Simulation summary

ScTe3 (No. 11) was studied in r²SCAN+D4, where its bulk modulus equals 25 GPa. Within r²SCAN+rVV10, Cs2BiS2 (No. 7) is found to have a shear modulus of 6 GPa and a Young's modulus of 17 GPa. Within r2SCAN, TiNbO4 (No. 14) is found to have a density of 5.06 g/cm³, an energy above competing phases of 25 meV/atom, a cohesive energy of 6.77 eV/atom and a states at Fermi level of 0.37 per eV per atom. Within r2SCAN, TaW2Co2NiB3 (012) (No. 62) (treated as non-magnetic) is found to have a surface energy of 3.75 J/m2. Within r²SCAN+rVV10, Ba4GeTe2 (I-42d) is found to have a formation energy of -1.48 eV/atom. Cu16Zn8Sn7TaPTe7Se24 (No. 8) was studied in HSEsol, where its magnetic moment equals 0.00 μB/atom. Lu3Zr3Ni2 (No. 38) was studied in r2SCAN, where its formation energy equals -0.18 eV/atom. Within r²SCAN+rVV10, (H3O)2(N2O4)(NO3)2 (No. 2) is found to have a hole self-trapping energy of 1.15 eV and a depth of the self-trapped hole's level of 2.77 eV. D022 NbNi3 (112) was studied in PET-MAD, where its adsorption energy of whole H2O by a learned potential, which relaxed the structures equals -0.80 eV. Fe3Co2Si3 (No. 193) was studied in r2SCAN, where its largest atomic moment equals 2.25 μB, its magnetisation equals 0.96 T, its size of the spin polarisation at Fermi level equals 38 % and its lead of parallel spins over the best other order equals 33 meV per magnetic atom. Within r²SCAN+rVV10, Na3Al16Ge2 (No. 65) is found to have a calculated band gap of 0.00 eV. Within r2SCAN, TiTaPt2 (No. 123) (treated as non-magnetic) is found to have a volume of 15.7 Å³/atom. KNaHgTe (F-43m) was studied in HSE06, where its calculated least direct gap equals 1.86 eV. Within r2SCAN, Ti3Si2N6 (No. 166) is found to have a density of 4.26 g/cm³, an energy above competing phases of 73 meV/atom, a cohesive energy of 6.28 eV/atom and a states at Fermi level of 0.21 per eV per atom. Within RPBE, the (101) surface of CaCoSi (Pnma) is found to have an adsorption energy of whole N2 in RPBE of -0.99 eV. Within HSE06, as a correction to r²SCAN+rVV10, V3F14 (001) (No. 87) (remark: about 0.7 eV less on a face of like energy) is found to have an ionisation energy by HSE06 of 10.95 eV and an electron affinity by HSE06 at the most stable face of 7.37 eV. AcMgAgAs2 (No. 156) was studied in r2SCAN, where its bulk modulus equals 65 GPa. Y2IrAg (No. 225) was studied in r2SCAN, where its formation energy equals -0.63 eV/atom. Sc2Hf2ZrGe3 (Cmcm) was studied in r2SCAN, where its formation energy equals -0.82 eV/atom. Pt2SiP2Se (No. 29) was studied in r²SCAN+rVV10, where its shear modulus equals 106 GPa and its Young's modulus equals 264 GPa. Within r²SCAN+rVV10, CsZr6B3Te6 (P-31m) is found to have a formation energy of -0.91 eV/atom. Lu2ZnSe4 (No. 62) was studied in r²SCAN+rVV10, where its formation energy equals -1.71 eV/atom. RbYTe4 (No. 125) was studied in r²SCAN+rVV10, where its formation energy equals -1.11 eV/atom. AlO(OH) (C2/m) was studied in r2SCAN, where its magnetic moment equals 0.00 μB/atom. Y2ZnF8 (No. 82) was studied in DD-r²SCANH with spin-orbit coupling, where its excess of the least direct gap over the band gap by DD-r2SCANH equals 0.00 eV. Within r2SCAN, ordered SnTe0.5Se0.5 (No. 26) is found to have a density of 5.91 g/cm³, an energy above competing phases of 17 meV/atom and a cohesive energy of 3.16 eV/atom. Within r2SCAN, Tm3Ni6Cu2 (No. 229) is found to have a volume of 14.7 Å³/atom. Within r2SCAN, Nb4Ni14TlSb2 (I4/mmm) is found to have a bulk modulus of 94 GPa. The (110) surface of La2MnN3 (Immm) was studied in r²SCAN+rVV10, where its ionization potential equals 3.22 eV. Within r2SCAN, Sc2Ti3B2C4 (10-10) (No. 194) is found to have a surface energy of 2.54 J/m2. Sc3In2N2 (P-3m1) was studied in r2SCAN, where its formation energy equals -1.35 eV/atom. Within r2SCAN, Pt8Ag (No. 162) is found to have a shear modulus of 65 GPa and a Young's modulus of 179 GPa.